We ran LDA on Y₆C₂N [C2/m, #12] and found that its enthalpy of formation is -0.7 eV/atom.
When ScNiCu₂ [R3̄m, #166] is calculated with r²SCAN, the enthalpy of formation is -0.2 eV/atom.